Simulation summary

MgEr2 (I4/mmm), (001) surface, 13.2 Å film by DFT (PBEsol) (remark: doubtful) → electronic density of states near the Fermi level (within about 0.2 eV) 5.729 states/eV per atom
Ti4SiC2As (P-6m2, hexagonal), (11-20)-oriented surface, 7.7-Å-thick slab by vdW-DF3-opt1 → electronic density of states near the Fermi level (within about 0.2 eV) 0.480 states/eV per atom
RhPdGa intermetallic (I4mm, tetragonal) by r2SCAN meta-GGA → electronic density of states near the Fermi level (within about 0.2 eV) 0.507 states/eV per atom, mean Fermi velocity ⟨v_F⟩ 5.806 10⁵ m/s
Ta5Pt intermetallic (Cmmm, orthorhombic), (010)-oriented surface, 13.5-Å-thick slab by r2SCAN meta-GGA → electronic density of states near the Fermi level (within about 0.2 eV) 0.973 states/eV per atom
barium lanthanum palladium antimonide BaLaPd2Sb2 (P-3m1, trigonal) by r2SCAN+SOC → electronic density of states near the Fermi level (within about 0.2 eV) 0.307 states/eV per atom
Ba2NiZn (R3m), (11-20) surface, 4.3 Å film by HSE06 hybrid DFT → electronic density of states near the Fermi level (within about 0.2 eV) 0.434 states/eV per atom
tantalum ruthenium silicide TaRu5Si4 (P4/mmm, tetragonal), (110)-oriented surface, 4.1-Å-thick slab by r2SCAN+D3(BJ)-ATM+SOC → electronic density of states near the Fermi level (within about 0.2 eV) 0.788 states/eV per atom
Hf4BiAsP2 (P-6m2, hexagonal), (11-20)-oriented surface, 3.7-Å-thick slab by HISS → electronic density of states near the Fermi level (within about 0.2 eV) 0.347 states/eV per atom